First-principles data

formula  symmetry  theory  N(E) within ~0.2 eV of EF [states/eV per atom]  ⟨vF⟩ [10⁵ m/s]
WS₃  Pm3̄m, no. 221  r2SCAN  0.601  5.676